Computed values

vdW-DF-C09 predicts that Mg3ZnO4 in C2/m (-3.6% biaxial strain in the (001) plane, other dimensions held) has a computed band gap of 3.8 eV.
PBE+SOC gives Cd3Al in P4/mmm (in the unit cell of Ga3Al) (remark: doubtful) a mean Fermi velocity of 11.53 10⁵ m/s.
PET-OMat-S (machine-learned potential) predicts that Ni2W3 in Immm has an energy of formation of 0.1 eV/atom.
MACE-MPA-0 (machine-learned potential) gives NiAg in Cmmm (remark: without LO-TO splitting) a top optical phonon of 209 cm-1.